Relaxed structures from a DFT study of these cases:
- a Ga vacancy with added H near the interface of Al2SiO5 on GaN(0001)
- a Ga vacancy near the interface of Al2SiO5 on GaN(0001)

They can include metastable forms and reference structures, such as a clean host or a free molecule. Learned potentials proposed many of the starting structures, and made any amorphous part.

A periodic cell (Al30Ga74H5N75O76Si15, charge -2), relaxed in r2SCAN:
275
Lattice="11.4785 0 0 -0.4415 11.47 0 0.5053 -0.5656 23.5528" pbc="T T T"
N 3.594 0.924 0.022
N 7.245 8.609 0.025
N 1.002 10.136 0.029
N 0.476 1.662 0.055
N 2.702 3.963 0.078
N 8.084 5.552 0.062
N 10.289 7.847 0.05
N 9.39 10.874 0.068
Ga 8.466 0.724 0.505
Ga 5.39 1.496 0.502
Ga 3.646 7.535 0.543
Ga 7.578 3.734 0.55
Ga 4.515 4.519 0.584
Ga 1.424 5.294 0.635
Ga 9.883 6.006 0.614
Ga 6.704 6.827 0.619
Ga 5.854 9.832 0.56
Ga 2.825 10.554 0.595
Ga 2.252 2.193 0.694
Ga 10.695 3.002 0.656
Ga 0.591 8.331 0.657
Ga 8.943 9.082 0.719
Ga -0.323 11.378 0.724
N 8.48 0.688 2.476
N 5.404 1.447 2.472
N 7.606 3.738 2.503
N 4.519 4.501 2.541
N 3.623 7.563 2.517
N 5.855 9.885 2.509
N 2.763 10.62 2.545
N 2.302 2.193 2.611
N 10.7 2.98 2.591
N 1.435 5.293 2.571
N 9.839 6.04 2.558
N 6.734 6.813 2.559
N 0.569 8.334 2.579
N 8.959 9.101 2.625
N -0.335 11.378 2.633
Ga 6.723 0.185 3.177
Ga 3.653 0.922 3.208
Ga 8.918 2.469 3.184
Ga 5.842 3.232 3.168
Ga 2.761 4.001 3.204
Ga 11.152 4.771 3.228
Ga 8.055 5.528 3.183
Ga 4.958 6.297 3.181
Ga 1.893 7.062 3.24
Ga 10.282 7.816 3.245
Ga 7.164 8.596 3.207
Ga 4.089 9.341 3.183
Ga 9.36 10.894 3.236
Ga 0.539 1.7 3.263
Ga 1.015 10.111 3.251
N 6.73 0.189 5.127
N 8.936 2.462 5.13
N 5.842 3.235 5.115
N 8.065 5.515 5.112
N 4.96 6.303 5.111
N 7.165 8.61 5.129
N 4.086 9.361 5.117
N 3.641 0.932 5.156
N 0.552 1.696 5.199
N 2.757 3.993 5.15
N 11.156 4.758 5.161
N 1.87 7.057 5.157
N 10.274 7.829 5.178
N 1.001 10.117 5.188
N 9.377 10.891 5.17
Ga 11.587 -0.095 5.843
Ga 8.492 0.689 5.803
Ga 5.403 1.461 5.787
Ga 2.328 2.216 5.824
Ga 10.699 2.981 5.8
Ga 7.609 3.747 5.771
Ga 4.529 4.541 5.761
Ga 1.447 5.282 5.811
Ga 9.817 6.036 5.796
Ga 6.722 6.807 5.811
Ga 3.654 7.572 5.847
Ga 8.921 9.093 5.817
Ga 5.835 9.86 5.798
Ga 2.776 10.606 5.844
Ga 0.572 8.33 5.854
N 8.503 0.693 7.747
N 5.395 1.475 7.729
N 10.711 2.977 7.745
N 7.62 3.731 7.716
N 4.508 4.471 7.702
N 9.869 6.023 7.727
N 6.845 6.822 7.657
N 3.565 7.633 7.691
N 5.832 9.874 7.74
N 11.58 -0.086 7.8
N 2.32 2.224 7.786
N 1.45 5.277 7.75
N 0.545 8.358 7.795
N 8.938 9.119 7.755
N 2.758 10.64 7.795
H 4.741 5.419 8.043
Ga 6.717 0.184 8.346
Ga 8.038 5.564 8.3
Ga 7.132 8.527 8.35
Ga 3.651 0.928 8.413
Ga 0.541 1.7 8.398
Ga 8.944 2.48 8.376
Ga 5.852 3.259 8.377
Ga 2.76 4.029 8.415
Ga 11.174 4.768 8.367
Ga 1.951 7.073 8.399
Ga 10.26 7.825 8.362
Ga 4.08 9.255 8.423
Ga 9.356 10.867 8.426
Ga 1.008 10.127 8.464
N 8.078 5.539 10.234
N 6.711 0.218 10.275
N 8.95 2.488 10.341
N 5.818 3.248 10.316
N 11.175 4.753 10.325
N 1.89 7.059 10.347
N 10.296 7.81 10.306
N 7.146 8.559 10.303
N 3.639 0.916 10.384
N 0.505 1.687 10.368
N 2.736 3.991 10.376
N 4.068 9.296 10.389
N 9.309 10.858 10.408
N 4.909 6.235 10.505
N 0.98 10.168 10.492
Ga 7.593 3.802 10.845
Ga 9.82 6.037 10.847
Ga 6.651 6.747 10.835
Ga 5.404 1.459 10.938
Ga 2.291 2.2 10.891
Ga 0.575 8.316 10.94
Ga 5.843 9.858 10.886
Ga 11.487 -0.075 11.04
Ga 8.438 0.71 10.953
Ga 10.701 3.005 10.971
Ga 4.509 4.53 11.04
Ga 1.448 5.309 10.958
Ga 8.894 9.004 11.003
Ga 3.671 7.49 11.127
Ga 2.825 10.582 11.098
H 9.07 8.716 12.498
O 5.999 10.327 12.609
O 7.574 3.834 12.703
O 9.81 5.677 12.712
O 6.924 6.455 12.671
O 8.341 1.086 12.836
O 5.449 1.813 12.811
O 2.23 2.067 12.762
O 0.89 8.194 12.772
O 11.081 0.366 12.912
O 11.102 3.154 12.897
O 4.118 4.13 12.949
O 1.204 5.457 12.882
O 3.298 10.527 12.887
O 3.534 7.186 12.97
Al 7.106 2.268 13.401
Al 0.609 1.769 13.511
Al 11.157 4.834 13.477
Al 8.202 5.442 13.489
Al 3.863 2.263 13.608
Al 2.141 6.677 13.814
Al 9.499 0.183 13.878
O 8.127 10.103 14.03
Si 6.44 10.078 14.096
Si 0.534 8.844 14.199
Al 6.366 7.052 14.25
Si 2.866 10.834 14.384
Si 4.268 4.772 14.454
O 1.336 10.223 14.454
O 10.489 8.939 14.55
O 3.454 0.933 14.701
O 8.139 7.044 14.661
O 5.955 8.651 14.655
O 5.552 5.617 14.825
O 8.718 4.487 14.889
Al 8.823 8.647 14.861
O 7.102 2.395 15.08
O 2.939 5.512 15.126
O 1.132 7.557 15.106
O 6.458 -0.279 15.161
O 0.766 1.714 15.192
O 4.103 3.264 15.171
O 11.182 5.242 15.268
O 9.713 0.747 15.468
O 3.542 10.291 15.85
Si 9.746 4.759 16.02
Al 0.085 6.754 16.441
O 8.623 9.241 16.443
Al 5.596 -0.378 16.647
Al 1.046 0.807 16.569
Si 6.653 2.438 16.569
Al 3.613 2.38 16.732
O 10.086 3.359 16.84
O 5.296 1.511 16.853
O 1.755 3.505 16.946
O 0.741 10.562 16.883
Al 9.478 1.395 16.996
Al 2.767 5.03 16.96
O 9.693 6.104 16.968
O 6.575 3.89 17.218
O 2.664 0.97 17.321
O 1.454 6.172 17.425
Al 2.642 10.633 17.397
O 7.763 1.614 17.522
O 11.147 8.128 17.451
Al 11.7 3.237 17.676
O 3.885 6.608 17.697
O 6.706 6.78 17.742
O 3.975 3.863 17.773
Si 8.134 9.707 17.848
O 6.52 10.133 17.767
O 11.295 1.389 17.876
Si 0.377 9.417 17.989
Al 8.427 6.737 18.228
O 2.015 9.052 18.204
O 4.196 10.802 18.222
O 9.344 -0.274 18.255
Al 2.402 7.316 18.448
Si 5.314 6.894 18.525
Al 5.535 4.069 18.597
O 8.425 8.445 18.84
O 11.308 4.105 19.13
Al 10.737 0.161 19.25
Al 5.431 10.062 19.219
O 11.231 10.204 19.218
O 8.82 5.308 19.277
O 4.96 8.302 19.277
Al 7.541 1.726 19.378
O 9.166 2.54 19.423
O 5.372 5.576 19.55
O 6.2 2.813 19.636
Si 9.76 4.085 19.648
O 7.078 0.086 19.966
O 2.065 6.955 20.055
O 10.685 0.903 20.904
O 5.353 10.019 21.08
O 1.747 -0.375 21.291
O 7.677 1.979 21.333
O 1.42 2.563 21.299
O 10.13 3.801 21.275
O 2.331 4.722 21.303
O 9.394 7.31 21.283
O 6.363 7.491 21.33
O 2.934 9.045 21.346
O 8.043 9.86 21.328
O 4.613 2.614 21.406
O 0.244 8.639 21.439
Al 9.443 2.138 21.547
Si 6.247 2.932 21.513
O 6.708 4.475 21.488
Al 5.678 5.87 21.506
O 0.264 6.01 21.453
Si 2.434 6.349 21.496
O 4.061 6.677 21.491
Al 4.612 8.433 21.526
Si 6.756 10.805 21.476
Al 0.464 4.229 21.578
Al 7.936 8.142 21.682
Al 0.836 0.987 21.758
Al 3.053 3.202 21.791
Si 1.526 9.589 21.811
Si 10.877 7.311 21.851
H 4.05 0.361 22.555
H 8.553 4.998 22.595
H 9.901 10.234 22.602
N 7.184 -0.338 23.244
N 9.476 1.932 23.43
N 6.32 2.691 23.406
N 2.318 6.522 23.357
N 11.699 4.166 23.507
N 5.481 5.716 23.513
N 4.635 8.737 23.481

A periodic cell (Al30Ga74H5N75O76Si15, charge -2), relaxed in r2SCAN:
275
Lattice="11.4785 0 0 -0.4415 11.47 0 0.5053 -0.5656 23.5528" pbc="T T T"
N 3.591 0.921 0.015
N 7.241 8.605 0.028
N 0.999 10.134 0.029
N 0.472 1.66 0.053
N 2.697 3.961 0.072
N 8.08 5.551 0.064
N 10.285 7.844 0.052
N 9.386 10.87 0.07
Ga 8.462 0.721 0.505
Ga 5.386 1.493 0.498
Ga 7.575 3.732 0.549
Ga 3.642 7.532 0.541
Ga 4.51 4.514 0.578
Ga 1.419 5.292 0.628
Ga 9.88 6.002 0.613
Ga 6.699 6.824 0.621
Ga 5.85 9.829 0.562
Ga 2.822 10.553 0.594
Ga 2.249 2.19 0.689
Ga 10.692 3 0.654
Ga 0.589 8.329 0.655
Ga 8.939 9.078 0.721
Ga -0.326 11.376 0.723
N 8.476 0.685 2.476
N 5.4 1.442 2.465
N 7.605 3.738 2.502
N 4.513 4.495 2.531
N 3.618 7.56 2.514
N 5.853 9.88 2.513
N 2.76 10.618 2.543
N 2.297 2.188 2.602
N 10.696 2.977 2.59
N 1.429 5.293 2.563
N 9.833 6.037 2.561
N 6.726 6.808 2.566
N 0.565 8.333 2.577
N 8.953 9.097 2.63
N -0.34 11.375 2.632
Ga 6.717 0.185 3.177
Ga 3.649 0.923 3.208
Ga 8.914 2.466 3.182
Ga 5.836 3.227 3.166
Ga 2.754 3.997 3.2
Ga 11.15 4.767 3.225
Ga 8.05 5.523 3.182
Ga 4.944 6.284 3.179
Ga 1.889 7.059 3.236
Ga 10.282 7.814 3.241
Ga 7.159 8.592 3.206
Ga 4.084 9.338 3.182
Ga 1.012 10.11 3.249
Ga 9.356 10.893 3.234
Ga 0.537 1.699 3.262
N 6.727 0.18 5.126
N 8.931 2.46 5.129
N 5.847 3.225 5.096
N 2.736 3.991 5.128
N 8.053 5.522 5.127
N 4.944 6.288 5.109
N 7.162 8.592 5.145
N 4.083 9.359 5.116
N 3.636 0.934 5.153
N 0.544 1.692 5.196
N 11.146 4.757 5.16
N 1.866 7.056 5.154
N 10.275 7.827 5.178
N 0.998 10.115 5.186
N 9.37 10.886 5.171
Ga 6.692 6.791 5.742
Ga 11.584 -0.095 5.841
Ga 8.484 0.686 5.802
Ga 5.398 1.465 5.794
Ga 2.323 2.224 5.833
Ga 10.694 2.976 5.799
Ga 7.594 3.734 5.77
Ga 4.511 4.51 5.818
Ga 1.446 5.276 5.808
Ga 9.819 6.034 5.787
Ga 3.648 7.566 5.845
Ga 8.926 9.092 5.805
Ga 5.827 9.861 5.798
Ga 2.772 10.612 5.841
Ga 0.576 8.329 5.854
N 8.501 0.681 7.747
N 5.404 1.436 7.729
N 10.696 2.977 7.745
N 7.609 3.722 7.715
N 4.495 4.399 7.669
N 1.437 5.282 7.745
N 9.826 6.031 7.724
N 6.769 6.808 7.678
N 3.585 7.655 7.689
N 5.832 9.865 7.743
N 11.562 -0.101 7.799
N 2.286 2.209 7.786
N 0.55 8.351 7.794
N 8.919 9.085 7.751
N 2.748 10.648 7.79
H 5.831 6.528 8.011
Ga 8.05 5.51 8.322
Ga 6.713 0.182 8.354
Ga 3.643 0.946 8.399
Ga 0.529 1.695 8.395
Ga 8.933 2.471 8.376
Ga 5.793 3.276 8.352
Ga 2.816 4.049 8.378
Ga 11.171 4.766 8.361
Ga 1.977 7.06 8.394
Ga 10.274 7.819 8.37
Ga 7.139 8.584 8.379
Ga 4.061 9.283 8.426
Ga 9.349 10.857 8.426
Ga 1.004 10.127 8.461
N 8.072 5.545 10.242
N 6.712 0.216 10.284
N 8.947 2.489 10.341
N 5.817 3.251 10.309
N 11.17 4.758 10.32
N 1.899 7.063 10.342
N 10.298 7.811 10.309
N 7.149 8.562 10.311
N 3.637 0.926 10.376
N 0.5 1.69 10.367
N 2.737 4.002 10.362
N 4.064 9.31 10.39
N 9.308 10.854 10.408
N 4.932 6.268 10.522
N 0.979 10.172 10.488
Ga 7.582 3.796 10.846
Ga 5.4 1.471 10.928
Ga 2.292 2.216 10.876
Ga 1.453 5.309 10.946
Ga 9.825 6.038 10.854
Ga 6.664 6.759 10.889
Ga 0.585 8.319 10.934
Ga 5.834 9.866 10.897
Ga 11.488 -0.07 11.039
Ga 8.438 0.711 10.957
Ga 10.699 3.008 10.968
Ga 4.509 4.546 10.996
Ga 8.903 9.009 11.013
Ga 3.673 7.504 11.133
Ga 2.822 10.6 11.095
H 9.059 8.7 12.505
O 6.004 10.293 12.624
O 7.581 3.835 12.705
O 9.815 5.677 12.716
O 6.946 6.464 12.705
O 8.342 1.083 12.839
O 5.452 1.813 12.807
O 2.233 2.073 12.752
O 0.886 8.203 12.766
O 11.082 0.368 12.91
O 11.105 3.157 12.894
O 4.128 4.143 12.939
O 1.208 5.463 12.875
O 3.303 10.549 12.882
O 3.531 7.206 12.974
Al 7.105 2.267 13.4
Al 0.616 1.772 13.504
Al 11.167 4.835 13.476
Al 8.214 5.433 13.502
Al 3.865 2.275 13.596
Al 2.146 6.676 13.814
Al 9.505 0.187 13.884
O 8.138 10.104 14.037
Si 6.452 10.072 14.111
Si 0.542 8.85 14.195
Al 6.391 7.051 14.292
Si 4.275 4.777 14.445
Si 2.872 10.847 14.381
O 10.498 8.955 14.549
O 1.347 10.227 14.451
O 3.457 0.947 14.7
O 8.164 7.043 14.688
O 5.978 8.65 14.692
O 5.557 5.619 14.835
O 8.723 4.48 14.899
Al 8.838 8.653 14.875
O 7.105 2.398 15.078
O 2.944 5.515 15.121
O 1.134 7.559 15.101
O 6.468 -0.275 15.164
O 0.77 1.713 15.185
O 4.109 3.27 15.163
O 11.186 5.244 15.266
O 9.717 0.755 15.473
O 3.55 10.301 15.845
Si 9.756 4.759 16.025
Al 0.091 6.756 16.438
O 8.64 9.256 16.452
Al 5.602 -0.376 16.647
Al 1.049 0.813 16.566
Si 6.658 2.44 16.567
Al 3.622 2.375 16.716
O 5.301 1.512 16.85
O 10.094 3.362 16.849
O 1.752 3.509 16.944
O 0.745 10.566 16.88
Al 9.484 1.403 17.001
Al 2.77 5.029 16.953
O 9.704 6.103 16.974
O 6.58 3.891 17.218
O 2.668 0.973 17.317
O 1.459 6.174 17.421
O 11.152 8.13 17.445
Al 2.646 10.637 17.392
O 7.766 1.614 17.52
Al 11.707 3.24 17.688
O 3.889 6.607 17.693
O 6.711 6.781 17.74
O 3.977 3.86 17.764
O 6.524 10.132 17.769
O 11.301 1.39 17.879
Si 8.139 9.711 17.856
Si 0.382 9.419 17.984
Al 8.431 6.737 18.23
O 2.02 9.054 18.197
O 4.199 10.802 18.22
O 9.344 -0.269 18.267
Al 2.407 7.317 18.444
Si 5.317 6.893 18.522
Al 5.534 4.065 18.593
O 8.428 8.445 18.843
O 11.312 4.103 19.145
Al 5.431 10.06 19.218
O 11.235 10.203 19.215
Al 10.743 0.161 19.251
O 8.821 5.307 19.277
O 4.961 8.3 19.275
Al 7.543 1.723 19.377
O 9.167 2.539 19.419
O 5.374 5.574 19.546
O 6.202 2.811 19.634
Si 9.758 4.083 19.652
O 7.075 0.085 19.967
O 2.063 6.956 20.05
O 10.684 0.902 20.905
O 5.351 10.016 21.079
O 1.746 -0.377 21.29
O 7.678 1.977 21.331
O 1.418 2.561 21.295
O 10.122 3.8 21.278
O 2.326 4.722 21.296
O 9.39 7.307 21.286
O 6.36 7.489 21.33
O 2.931 9.042 21.346
O 8.04 9.857 21.328
O 4.611 2.617 21.4
O 0.239 8.639 21.441
Al 9.441 2.134 21.549
Si 6.247 2.931 21.509
O 6.709 4.474 21.486
Al 5.676 5.868 21.504
O 0.262 6.01 21.452
Si 2.43 6.349 21.491
O 4.059 6.675 21.487
Al 4.609 8.431 21.526
Si 6.753 10.802 21.476
Al 0.46 4.227 21.57
Al 7.932 8.139 21.684
Al 0.835 0.986 21.757
Al 3.05 3.202 21.785
Si 1.523 9.587 21.811
Si 10.873 7.309 21.851
H 4.047 0.356 22.548
H 8.549 4.998 22.597
H 9.897 10.229 22.604
N 7.181 -0.341 23.244
N 9.472 1.928 23.432
N 6.318 2.688 23.402
N 2.315 6.52 23.353
N 11.694 4.164 23.502
N 5.478 5.714 23.511
N 4.632 8.734 23.481

A periodic cell (Al30Ga74H5N75O76Si15, charge -2), relaxed in r2SCAN:
275
Lattice="11.4785 0 0 -0.4415 11.47 0 0.5053 -0.5656 23.5528" pbc="T T T"
N 3.593 0.924 0.024
N 7.243 8.608 0.033
N 1.002 10.136 0.034
N 0.475 1.662 0.056
N 2.701 3.964 0.079
N 8.082 5.554 0.064
N 10.288 7.847 0.055
N 9.389 10.873 0.072
Ga 8.465 0.724 0.51
Ga 5.39 1.498 0.504
Ga 7.577 3.736 0.556
Ga 4.514 4.52 0.589
Ga 1.423 5.296 0.641
Ga 9.88 6.007 0.621
Ga 6.701 6.826 0.629
Ga 3.646 7.535 0.555
Ga 5.853 9.832 0.571
Ga 2.824 10.556 0.605
Ga 2.252 2.194 0.698
Ga 10.695 3.002 0.661
Ga 0.591 8.331 0.664
Ga 8.941 9.081 0.727
Ga -0.324 11.379 0.728
N 8.479 0.688 2.478
N 5.404 1.448 2.471
N 7.606 3.74 2.505
N 4.519 4.502 2.54
N 3.624 7.562 2.525
N 5.854 9.884 2.518
N 2.301 2.193 2.611
N 10.699 2.98 2.594
N 1.434 5.297 2.575
N 9.835 6.041 2.564
N 6.73 6.811 2.568
N 0.57 8.334 2.586
N 8.956 9.099 2.632
N 2.765 10.619 2.553
N -0.336 11.378 2.636
Ga 6.72 0.188 3.182
Ga 3.654 0.926 3.214
Ga 8.916 2.471 3.187
Ga 5.839 3.235 3.179
Ga 2.763 4.003 3.214
Ga 11.152 4.771 3.232
Ga 8.05 5.529 3.196
Ga 4.955 6.29 3.203
Ga 10.282 7.816 3.25
Ga 7.161 8.592 3.219
Ga 4.088 9.338 3.198
Ga 9.358 10.894 3.239
Ga 0.54 1.702 3.267
Ga 1.897 7.062 3.252
Ga 1.015 10.112 3.255
N 6.729 0.188 5.131
N 8.936 2.462 5.132
N 5.846 3.235 5.112
N 2.748 3.996 5.145
N 8.059 5.519 5.126
N 4.957 6.294 5.126
N 7.163 8.603 5.143
N 4.085 9.355 5.134
N 3.641 0.935 5.161
N 0.55 1.695 5.2
N 11.151 4.76 5.164
N 1.876 7.06 5.172
N 10.275 7.829 5.184
N 1.001 10.118 5.193
N 9.376 10.89 5.173
Ga 11.586 -0.092 5.843
Ga 8.49 0.689 5.802
Ga 5.403 1.472 5.797
Ga 2.329 2.226 5.833
Ga 10.698 2.98 5.798
Ga 7.601 3.744 5.774
Ga 4.524 4.535 5.849
Ga 1.448 5.277 5.81
Ga 9.813 6.035 5.798
Ga 6.703 6.799 5.837
Ga 8.92 9.092 5.816
Ga 5.836 9.862 5.8
Ga 2.777 10.612 5.843
Ga 3.668 7.556 5.876
Ga 0.574 8.331 5.854
N 8.509 0.69 7.749
N 5.409 1.444 7.737
N 10.704 2.974 7.746
N 7.618 3.728 7.721
N 4.487 4.406 7.707
N 9.867 6.023 7.734
N 6.851 6.837 7.688
N 3.574 7.645 7.728
N 5.838 9.872 7.747
N 11.575 -0.093 7.804
N 2.289 2.202 7.792
N 1.445 5.276 7.752
N 0.546 8.358 7.799
N 8.946 9.122 7.76
N 2.755 10.648 7.799
Ga 6.724 0.183 8.342
Ga 5.809 3.287 8.342
Ga 8.035 5.555 8.287
Ga 7.146 8.544 8.342
Ga 3.652 0.945 8.397
Ga 0.532 1.695 8.393
Ga 8.937 2.481 8.367
Ga 2.803 4.031 8.371
Ga 11.177 4.761 8.355
Ga 1.945 7.066 8.38
Ga 10.262 7.823 8.358
Ga 4.075 9.287 8.412
Ga 9.36 10.87 8.424
Ga 1.008 10.13 8.458
H 4.828 6.245 9.425
N 8.083 5.54 10.236
N 6.719 0.224 10.276
N 8.952 2.49 10.339
N 5.823 3.258 10.316
N 11.174 4.753 10.321
N 1.895 7.059 10.342
N 10.302 7.813 10.311
N 7.151 8.577 10.309
N 3.642 0.926 10.385
N 0.502 1.69 10.371
N 2.736 4.001 10.369
N 4.072 9.31 10.395
N 9.314 10.861 10.415
N 4.92 6.26 10.454
N 0.983 10.171 10.498
Ga 7.598 3.796 10.836
Ga 9.831 6.037 10.838
Ga 6.728 6.779 10.836
Ga 5.409 1.467 10.923
Ga 2.288 2.208 10.876
Ga 1.442 5.303 10.946
Ga 0.579 8.321 10.936
Ga 5.848 9.88 10.888
Ga 11.491 -0.068 11.043
Ga 8.444 0.717 10.953
Ga 10.7 3.006 10.968
Ga 4.494 4.476 11.023
Ga 8.909 9.018 11.004
Ga 3.622 7.551 11.125
Ga 2.822 10.603 11.099
H 9.042 8.683 12.496
O 5.99 10.342 12.613
O 7.57 3.837 12.698
O 9.793 5.683 12.704
O 6.836 6.42 12.652
O 8.341 1.093 12.836
O 5.448 1.818 12.804
O 2.232 2.089 12.755
O 0.952 8.189 12.773
O 11.084 0.373 12.915
O 11.097 3.162 12.897
O 4.154 4.168 12.917
O 1.195 5.464 12.87
O 3.572 7.121 12.924
O 3.29 10.493 12.89
Al 7.103 2.271 13.398
Al 0.612 1.782 13.508
Al 11.147 4.843 13.47
Al 8.181 5.44 13.478
Al 3.864 2.255 13.596
Al 2.143 6.686 13.784
Al 9.5 0.194 13.877
O 8.129 10.108 14.017
Si 6.441 10.088 14.095
Al 6.342 7.058 14.246
Si 0.548 8.839 14.195
Si 4.272 4.782 14.438
Si 2.863 10.828 14.384
O 10.494 8.906 14.51
O 1.327 10.228 14.457
O 8.119 7.052 14.601
O 5.941 8.659 14.641
O 3.453 0.927 14.683
O 5.553 5.621 14.839
Al 8.824 8.646 14.835
O 8.709 4.504 14.884
O 7.102 2.403 15.075
O 4.092 3.27 15.137
O 2.944 5.526 15.102
O 1.151 7.559 15.1
O 6.466 -0.273 15.164
O 0.772 1.72 15.188
O 11.178 5.253 15.258
O 9.716 0.748 15.47
O 3.543 10.293 15.848
Si 9.743 4.766 16.012
Al 0.09 6.758 16.433
O 8.618 9.232 16.419
Al 5.6 -0.367 16.648
Al 1.046 0.808 16.564
Si 6.655 2.442 16.566
Al 3.606 2.395 16.72
O 5.289 1.523 16.837
O 10.09 3.364 16.821
O 1.766 3.515 16.931
Al 2.776 5.047 16.949
O 0.748 10.566 16.883
Al 9.476 1.391 17.001
O 9.689 6.114 16.956
O 6.586 3.894 17.215
O 2.667 0.978 17.309
O 1.458 6.18 17.418
O 11.151 8.138 17.433
Al 2.647 10.641 17.398
O 7.755 1.606 17.516
Al 11.706 3.242 17.657
O 3.986 3.877 17.749
O 3.886 6.611 17.686
O 6.71 6.781 17.732
Si 8.139 9.705 17.829
O 6.525 10.137 17.759
O 11.299 1.393 17.868
Si 0.382 9.42 17.988
O 9.354 -0.276 18.236
Al 8.43 6.736 18.227
O 2.019 9.057 18.204
O 4.203 10.811 18.22
Al 2.407 7.32 18.449
Si 5.317 6.896 18.516
Al 5.541 4.074 18.591
O 8.436 8.447 18.821
O 11.31 4.109 19.107
Al 10.738 0.163 19.247
Al 5.438 10.062 19.216
O 11.231 10.205 19.215
O 8.825 5.306 19.268
O 4.964 8.306 19.259
Al 7.542 1.731 19.379
O 9.17 2.539 19.395
O 5.372 5.581 19.541
O 6.197 2.814 19.628
Si 9.767 4.08 19.635
O 7.086 0.087 19.967
O 2.064 6.954 20.053
O 10.683 0.905 20.901
O 5.354 10.018 21.075
O 1.744 -0.376 21.292
O 7.684 1.994 21.323
O 1.42 2.565 21.301
O 10.137 3.795 21.261
O 2.33 4.725 21.305
O 9.392 7.311 21.286
O 6.36 7.496 21.33
O 2.933 9.046 21.348
O 8.043 9.855 21.327
O 4.613 2.62 21.403
O 0.243 8.639 21.442
Si 6.247 2.938 21.515
O 6.706 4.481 21.482
Al 5.676 5.875 21.512
O 0.262 6.01 21.454
Si 2.434 6.352 21.498
O 4.06 6.682 21.487
Al 4.61 8.438 21.541
Si 6.757 10.8 21.477
Al 9.446 2.138 21.556
Al 0.465 4.23 21.589
Al 7.934 8.139 21.694
Al 0.836 0.988 21.76
Al 3.053 3.204 21.794
Si 1.525 9.589 21.816
Si 10.875 7.311 21.855
H 4.048 0.357 22.557
H 8.549 5.002 22.597
H 9.9 10.231 22.606
N 7.184 -0.337 23.243
N 9.475 1.932 23.434
N 6.321 2.693 23.403
N 2.319 6.524 23.359
N 11.696 4.167 23.511
N 5.479 5.718 23.513
N 4.634 8.738 23.488
